r2SCAN predicts that Mg₂(BO₃)F (Pnma) has a vib. free energy (50 K) of 91 meV atom⁻¹, a vib. free energy (100 K) of 91 meV atom⁻¹, a vib. free energy (200 K) of 85 meV atom⁻¹, a vib. free energy (298 K) of 74 meV atom⁻¹, a vib. free energy (600 K) of 7 meV atom⁻¹ and a vib. free energy (1000 K) of -133 meV atom⁻¹. r²SCAN+U gives NaMnF₄ (P2₁/c) a vib. free energy (50 K) of 51 meV atom⁻¹, a vib. free energy (100 K) of 49 meV atom⁻¹, a vib. free energy (200 K) of 37 meV atom⁻¹, a vib. free energy (298 K) of 15 meV atom⁻¹, a vib. free energy (600 K) of -88 meV atom⁻¹ and a vib. free energy (1000 K) of -284 meV atom⁻¹. r2SCAN predicts that LuTa₇O₁₉ (P6̄c2) has a vib. free energy (50 K) of 70 meV atom⁻¹, a vib. free energy (100 K) of 68 meV atom⁻¹, a vib. free energy (200 K) of 58 meV atom⁻¹, a vib. free energy (298 K) of 41 meV atom⁻¹, a vib. free energy (600 K) of -47 meV atom⁻¹ and a vib. free energy (1000 K) of -217 meV atom⁻¹. r2SCAN gives MoNiP8 (P-31c) a vib. free energy (50 K) of 55 meV atom⁻¹, a vib. free energy (100 K) of 54 meV atom⁻¹, a vib. free energy (200 K) of 45 meV atom⁻¹, a vib. free energy (298 K) of 29 meV atom⁻¹, a vib. free energy (600 K) of -61 meV atom⁻¹ and a vib. free energy (1000 K) of -238 meV atom⁻¹. r²SCAN+rVV10 predicts that InBr3 (C2/m) has a vib. free energy (50 K) of 20 meV atom⁻¹, a vib. free energy (100 K) of 12 meV atom⁻¹, a vib. free energy (200 K) of -17 meV atom⁻¹, a vib. free energy (298 K) of -57 meV atom⁻¹, a vib. free energy (600 K) of -225 meV atom⁻¹ and a vib. free energy (1000 K) of -507 meV atom⁻¹. r²SCAN+rVV10 predicts that Sr₂SbH (P4/nmm) has a vib. free energy (50 K) of 53 meV atom⁻¹, a vib. free energy (100 K) of 48 meV atom⁻¹, a vib. free energy (200 K) of 26 meV atom⁻¹, a vib. free energy (298 K) of -4 meV atom⁻¹, a vib. free energy (600 K) of -135 meV atom⁻¹ and a vib. free energy (1000 K) of -364 meV atom⁻¹. r²SCAN+rVV10 predicts that Na₈HfSb₄ (Fd3̄m) has a vib. free energy (50 K) of 22 meV atom⁻¹, a vib. free energy (100 K) of 16 meV atom⁻¹, a vib. free energy (200 K) of -10 meV atom⁻¹, a vib. free energy (298 K) of -47 meV atom⁻¹, a vib. free energy (600 K) of -205 meV atom⁻¹ and a vib. free energy (1000 K) of -475 meV atom⁻¹. r2SCAN gives CsNaHfO₃ (Cmcm) a vib. free energy (50 K) of 50 meV atom⁻¹, a vib. free energy (100 K) of 46 meV atom⁻¹, a vib. free energy (200 K) of 30 meV atom⁻¹, a vib. free energy (298 K) of 6 meV atom⁻¹, a vib. free energy (600 K) of -109 meV atom⁻¹ and a vib. free energy (1000 K) of -318 meV atom⁻¹. r2SCAN gives W₃Mo (Fm3̄m) a vib. free energy (50 K) of 32 meV atom⁻¹, a vib. free energy (100 K) of 29 meV atom⁻¹, a vib. free energy (200 K) of 13 meV atom⁻¹, a vib. free energy (298 K) of -14 meV atom⁻¹, a vib. free energy (600 K) of -141 meV atom⁻¹ and a vib. free energy (1000 K) of -368 meV atom⁻¹. r2SCAN gives Sr₄CaF₁₀ (I4/m) a vib. free energy (50 K) of 41 meV atom⁻¹, a vib. free energy (100 K) of 39 meV atom⁻¹, a vib. free energy (200 K) of 27 meV atom⁻¹, a vib. free energy (298 K) of 4 meV atom⁻¹, a vib. free energy (600 K) of -107 meV atom⁻¹ and a vib. free energy (1000 K) of -313 meV atom⁻¹. r2SCAN gives CuZnGaSe₃ (Cm) a vib. free energy (50 K) of 28 meV atom⁻¹, a vib. free energy (100 K) of 23 meV atom⁻¹, a vib. free energy (200 K) of 2 meV atom⁻¹, a vib. free energy (298 K) of -31 meV atom⁻¹, a vib. free energy (600 K) of -174 meV atom⁻¹ and a vib. free energy (1000 K) of -423 meV atom⁻¹. r2SCAN gives Ag2TiSnS4 (Pmn21) a vib. free energy (50 K) of 29 meV atom⁻¹, a vib. free energy (100 K) of 23 meV atom⁻¹, a vib. free energy (200 K) of -3 meV atom⁻¹, a vib. free energy (298 K) of -39 meV atom⁻¹, a vib. free energy (600 K) of -191 meV atom⁻¹ and a vib. free energy (1000 K) of -452 meV atom⁻¹. r2SCAN predicts that Ir₆Sn₅B₂ (P6̄2m) has a vib. free energy (50 K) of 35 meV atom⁻¹, a vib. free energy (100 K) of 31 meV atom⁻¹, a vib. free energy (200 K) of 11 meV atom⁻¹, a vib. free energy (298 K) of -19 meV atom⁻¹, a vib. free energy (600 K) of -153 meV atom⁻¹ and a vib. free energy (1000 K) of -389 meV atom⁻¹. r2SCAN gives Ti₂Ge₃Si (C222₁) a vib. free energy (50 K) of 38 meV atom⁻¹, a vib. free energy (100 K) of 36 meV atom⁻¹, a vib. free energy (200 K) of 22 meV atom⁻¹, a vib. free energy (298 K) of -2 meV atom⁻¹, a vib. free energy (600 K) of -118 meV atom⁻¹ and a vib. free energy (1000 K) of -330 meV atom⁻¹. r²SCAN+U predicts that MnV3O8 (Cm) has a vib. free energy (50 K) of 71 meV atom⁻¹, a vib. free energy (100 K) of 70 meV atom⁻¹, a vib. free energy (200 K) of 63 meV atom⁻¹, a vib. free energy (298 K) of 48 meV atom⁻¹, a vib. free energy (600 K) of -31 meV atom⁻¹ and a vib. free energy (1000 K) of -191 meV atom⁻¹. r²SCAN+rVV10 predicts that MgPSe₂S (C2/m) has a vib. free energy (50 K) of 42 meV atom⁻¹, a vib. free energy (100 K) of 39 meV atom⁻¹, a vib. free energy (200 K) of 23 meV atom⁻¹, a vib. free energy (298 K) of -3 meV atom⁻¹, a vib. free energy (600 K) of -122 meV atom⁻¹ and a vib. free energy (1000 K) of -338 meV atom⁻¹. r²SCAN+rVV10 gives EuIBr (Pnma) a vib. free energy (50 K) of 14 meV atom⁻¹, a vib. free energy (100 K) of 5 meV atom⁻¹, a vib. free energy (200 K) of -28 meV atom⁻¹, a vib. free energy (298 K) of -73 meV atom⁻¹, a vib. free energy (600 K) of -257 meV atom⁻¹ and a vib. free energy (1000 K) of -561 meV atom⁻¹. r²SCAN+rVV10 predicts that ScInSe₂ (R3̄m) has a vib. free energy (50 K) of 22 meV atom⁻¹, a vib. free energy (100 K) of 15 meV atom⁻¹, a vib. free energy (200 K) of -13 meV atom⁻¹, a vib. free energy (298 K) of -51 meV atom⁻¹, a vib. free energy (600 K) of -214 meV atom⁻¹ and a vib. free energy (1000 K) of -490 meV atom⁻¹. r²SCAN+rVV10 predicts that HfP₂O₆F₂ (P3̄m1) has a vib. free energy (50 K) of 90 meV atom⁻¹, a vib. free energy (100 K) of 88 meV atom⁻¹, a vib. free energy (200 K) of 78 meV atom⁻¹, a vib. free energy (298 K) of 61 meV atom⁻¹, a vib. free energy (600 K) of -21 meV atom⁻¹ and a vib. free energy (1000 K) of -181 meV atom⁻¹. r2SCAN gives LaAu₃Sc₄O₁₂ (Im3̄) a vib. free energy (50 K) of 64 meV atom⁻¹, a vib. free energy (100 K) of 63 meV atom⁻¹, a vib. free energy (200 K) of 54 meV atom⁻¹, a vib. free energy (298 K) of 38 meV atom⁻¹, a vib. free energy (600 K) of -49 meV atom⁻¹ and a vib. free energy (1000 K) of -219 meV atom⁻¹. r²SCAN+U gives BaSrMnO₄ (I4mm) a vib. free energy (50 K) of 54 meV atom⁻¹, a vib. free energy (100 K) of 53 meV atom⁻¹, a vib. free energy (200 K) of 42 meV atom⁻¹, a vib. free energy (298 K) of 23 meV atom⁻¹, a vib. free energy (600 K) of -74 meV atom⁻¹ and a vib. free energy (1000 K) of -259 meV atom⁻¹. r²SCAN+rVV10 predicts that NaLiPb2Br6 (R3) has a vib. free energy (50 K) of 16 meV atom⁻¹, a vib. free energy (100 K) of 8 meV atom⁻¹, a vib. free energy (200 K) of -25 meV atom⁻¹, a vib. free energy (298 K) of -69 meV atom⁻¹, a vib. free energy (600 K) of -249 meV atom⁻¹ and a vib. free energy (1000 K) of -548 meV atom⁻¹. r2SCAN predicts that CaTeO₃ (P2₁) has a vib. free energy (50 K) of 59 meV atom⁻¹, a vib. free energy (100 K) of 56 meV atom⁻¹, a vib. free energy (200 K) of 43 meV atom⁻¹, a vib. free energy (298 K) of 22 meV atom⁻¹, a vib. free energy (600 K) of -81 meV atom⁻¹ and a vib. free energy (1000 K) of -273 meV atom⁻¹. r²SCAN+U gives hexagonal Ce₂O₃ a vib. free energy (50 K) of 47 meV atom⁻¹, a vib. free energy (100 K) of 44 meV atom⁻¹, a vib. free energy (200 K) of 30 meV atom⁻¹, a vib. free energy (298 K) of 7 meV atom⁻¹, a vib. free energy (600 K) of -103 meV atom⁻¹ and a vib. free energy (1000 K) of -306 meV atom⁻¹. r²SCAN+U predicts that Ni₂GaO₄ (Fd3̄m) has a vib. free energy (50 K) of 64 meV atom⁻¹, a vib. free energy (100 K) of 63 meV atom⁻¹, a vib. free energy (200 K) of 56 meV atom⁻¹, a vib. free energy (298 K) of 41 meV atom⁻¹, a vib. free energy (600 K) of -42 meV atom⁻¹ and a vib. free energy (1000 K) of -208 meV atom⁻¹. r2SCAN gives Ba₂EuTaO₆ (R3̄) a vib. free energy (50 K) of 49 meV atom⁻¹, a vib. free energy (100 K) of 46 meV atom⁻¹, a vib. free energy (200 K) of 30 meV atom⁻¹, a vib. free energy (298 K) of 6 meV atom⁻¹, a vib. free energy (600 K) of -108 meV atom⁻¹ and a vib. free energy (1000 K) of -316 meV atom⁻¹. r2SCAN predicts that sulvanite-type Cu₃VSe₄ has a vib. free energy (50 K) of 32 meV atom⁻¹, a vib. free energy (100 K) of 28 meV atom⁻¹, a vib. free energy (200 K) of 8 meV atom⁻¹, a vib. free energy (298 K) of -22 meV atom⁻¹, a vib. free energy (600 K) of -157 meV atom⁻¹ and a vib. free energy (1000 K) of -395 meV atom⁻¹. r2SCAN gives MgTe₂O₅ (Pbcn) a vib. free energy (50 K) of 63 meV atom⁻¹, a vib. free energy (100 K) of 61 meV atom⁻¹, a vib. free energy (200 K) of 50 meV atom⁻¹, a vib. free energy (298 K) of 31 meV atom⁻¹, a vib. free energy (600 K) of -64 meV atom⁻¹ and a vib. free energy (1000 K) of -244 meV atom⁻¹. r²SCAN+rVV10 gives BaSrTe₂ (P4/mmm) a vib. free energy (50 K) of 15 meV atom⁻¹, a vib. free energy (100 K) of 6 meV atom⁻¹, a vib. free energy (200 K) of -26 meV atom⁻¹, a vib. free energy (298 K) of -70 meV atom⁻¹, a vib. free energy (600 K) of -250 meV atom⁻¹ and a vib. free energy (1000 K) of -550 meV atom⁻¹. r2SCAN gives GdCoSi (P4/nmm) a vib. free energy (50 K) of 40 meV atom⁻¹, a vib. free energy (100 K) of 37 meV atom⁻¹, a vib. free energy (200 K) of 21 meV atom⁻¹, a vib. free energy (298 K) of -5 meV atom⁻¹, a vib. free energy (600 K) of -124 meV atom⁻¹ and a vib. free energy (1000 K) of -341 meV atom⁻¹. r2SCAN predicts that perovskite LaZrO₂N has a vib. free energy (50 K) of 56 meV atom⁻¹, a vib. free energy (100 K) of 54 meV atom⁻¹, a vib. free energy (200 K) of 43 meV atom⁻¹, a vib. free energy (298 K) of 23 meV atom⁻¹, a vib. free energy (600 K) of -76 meV atom⁻¹ and a vib. free energy (1000 K) of -264 meV atom⁻¹. r²SCAN+U predicts that Sr8V6O19 (C2) has a vib. free energy (50 K) of 58 meV atom⁻¹, a vib. free energy (100 K) of 57 meV atom⁻¹, a vib. free energy (200 K) of 46 meV atom⁻¹, a vib. free energy (298 K) of 28 meV atom⁻¹, a vib. free energy (600 K) of -67 meV atom⁻¹ and a vib. free energy (1000 K) of -249 meV atom⁻¹.